Crystal; Symmetry; System; Theory; Remark; Result
β-gallium oxide; -; iron-for-gallium substitution, octahedrally coordinated Ga site, +1 charge state, spin with 2 unpaired electrons, without carrier scattering, 1e20 cm⁻³ defects; PBEsol (partly with r2SCAN force constants) + T-matrix and Boltzmann transport; "the same calculation in r2SCAN missed its lab check on dopants that give free carriers; the defect's scattering is probably a little low; leaves out scattering by the defect's spin or reorientation; the change in the bonds probably reaches beyond the atoms calculated; the longest shear waves are probably too slow; sensitive to a small gap between the defect's levels"; mean phonon-defect scattering rate τ⁻¹ at a frequency of 1 THz 0.10 ns⁻¹
beta-Si3N4; P63/m; interstitial P, charge +2, 1 unpaired electron, no free-carrier scattering, 1e20 defects/cm³; HSE06 (partly with r2SCAN force constants) + T-matrix and Boltzmann transport; "the same calculation in r2SCAN missed its lab check on dopants that give free carriers; the defect's scattering is probably a little low; leaves out scattering by the defect's spin or reorientation; this method makes the pure crystal's conductivity far too high"; "mean phonon-defect scattering rate τ⁻¹ at a frequency of 2 THz 1.2 ns⁻¹; mean phonon-defect scattering rate τ⁻¹ at a frequency of 3 THz 17 ns⁻¹; mean phonon-defect scattering rate τ⁻¹ at a frequency of 4 THz 90 ns⁻¹; mean phonon-defect scattering rate τ⁻¹ at a frequency of 6 THz 75 ns⁻¹; mean phonon-defect scattering rate τ⁻¹ at a frequency of 8 THz 110 ns⁻¹; mean phonon-defect scattering rate τ⁻¹ at a frequency of 12 THz 100 ns⁻¹"
zinc-blende InP; F-43m; interstitial C, neutral, 2 unpaired electrons, 1e20 defects/cm³; r2SCAN + T-matrix and Boltzmann transport; "this method missed its lab check; leaves out scattering by the defect's spin or reorientation; rough, as an atom is too loosely held to be harmonic"; "mean phonon-defect scattering rate τ⁻¹ at a frequency of 0.5 THz 0.11 ns⁻¹; mean phonon-defect scattering rate τ⁻¹ at a frequency of 1 THz 3.6 ns⁻¹; mean phonon-defect scattering rate τ⁻¹ at a frequency of 1.5 THz 59 ns⁻¹; mean phonon-defect scattering rate τ⁻¹ at a frequency of 2 THz 46 ns⁻¹; mean phonon-defect scattering rate τ⁻¹ at a frequency of 3 THz 40 ns⁻¹"
diamond cubic Si; Fd-3m; I on Si's site, charge +2, 1 unpaired electron, no free-carrier scattering, 1e20 defects/cm³; HSE06 (partly with r2SCAN force constants) + T-matrix and Boltzmann transport; "the same calculation in r2SCAN missed its lab check on dopants that give free carriers; leaves out scattering by the defect's spin or reorientation; from a small supercell, whose images affect the defect strongly"; "mean phonon-defect scattering rate τ⁻¹ at a frequency of 1 THz 1.0 ns⁻¹; mean phonon-defect scattering rate τ⁻¹ at a frequency of 1.5 THz 8.9 ns⁻¹; mean phonon-defect scattering rate τ⁻¹ at a frequency of 2 THz 180 ns⁻¹; mean phonon-defect scattering rate τ⁻¹ at a frequency of 3 THz 170 ns⁻¹; mean phonon-defect scattering rate τ⁻¹ at a frequency of 4 THz 170 ns⁻¹; mean phonon-defect scattering rate τ⁻¹ at a frequency of 6 THz 120 ns⁻¹"
wurtzite ZnO; P63mc; Cu on Zn's site, charge +1, 2 unpaired electrons, no free-carrier scattering, 1e20 defects/cm³; HSE06 (partly with r2SCAN force constants) + T-matrix and Boltzmann transport; "the same calculation in r2SCAN missed its lab check on dopants that give free carriers; the defect's scattering is probably a little low; leaves out scattering by the defect's spin or reorientation; the change in the bonds probably reaches beyond the atoms calculated; from a small supercell, whose images affect the defect strongly"; "mean phonon-defect scattering rate τ⁻¹ at a frequency of 1.5 THz 10 ns⁻¹; mean phonon-defect scattering rate τ⁻¹ at a frequency of 2 THz 36 ns⁻¹; mean phonon-defect scattering rate τ⁻¹ at a frequency of 3 THz 30 ns⁻¹; mean phonon-defect scattering rate τ⁻¹ at a frequency of 4 THz 29 ns⁻¹"
cubic boron nitride (BN); F-43m; chlorine-for-nitrogen substitution, electrically neutral, 1x10^20 defects/cc; r2SCAN + T-matrix and Boltzmann transport; this method missed its lab check; "mean phonon-defect scattering rate τ⁻¹ at a frequency of 3 THz 0.26 ns⁻¹; mean phonon-defect scattering rate τ⁻¹ at a frequency of 4 THz 0.88 ns⁻¹; mean phonon-defect scattering rate τ⁻¹ at a frequency of 6 THz 5.6 ns⁻¹; mean phonon-defect scattering rate τ⁻¹ at a frequency of 8 THz 27 ns⁻¹; mean phonon-defect scattering rate τ⁻¹ at a frequency of 12 THz 330 ns⁻¹; mean phonon-defect scattering rate τ⁻¹ at a frequency of 16 THz 200 ns⁻¹"
aluminum antimonide (AlSb); -; vacant Sb lattice site, 1×10²⁰ cm⁻³ of defects in the +1 charge state, neglecting phonon-carrier scattering; r2SCAN + T-matrix and Boltzmann transport; "this method missed its lab check on dopants that give free carriers; the defect's scattering is probably a little low; a lower structure may have been missed; this charge state may not be the stable one"; "mean phonon-defect scattering rate τ⁻¹ at a frequency of 0.5 THz 0.44 ns⁻¹; mean phonon-defect scattering rate τ⁻¹ at a frequency of 1 THz 10 ns⁻¹; mean phonon-defect scattering rate τ⁻¹ at a frequency of 1.5 THz 96 ns⁻¹; mean phonon-defect scattering rate τ⁻¹ at a frequency of 2 THz 99 ns⁻¹; mean phonon-defect scattering rate τ⁻¹ at a frequency of 3 THz 120 ns⁻¹"
zinc-blende Ge0.5Si0.5; F-43m; iron-for-silicon substitution, ordered model, q = -2, spin moment 4 μ_B, without phonon-carrier scattering, n_def = 1×10²⁰ cm⁻³; r2SCAN + T-matrix and Boltzmann transport; "this method missed its lab check on dopants that give free carriers; leaves out scattering by the defect's spin or reorientation; the real, disordered material conducts heat much less well"; "mean phonon-defect scattering rate τ⁻¹ at a frequency of 0.5 THz 0.029 ns⁻¹; mean phonon-defect scattering rate τ⁻¹ at a frequency of 1 THz 0.54 ns⁻¹; mean phonon-defect scattering rate τ⁻¹ at a frequency of 1.5 THz 4.1 ns⁻¹; mean phonon-defect scattering rate τ⁻¹ at a frequency of 2 THz 71 ns⁻¹; mean phonon-defect scattering rate τ⁻¹ at a frequency of 3 THz 110 ns⁻¹; mean phonon-defect scattering rate τ⁻¹ at a frequency of 4 THz 73 ns⁻¹"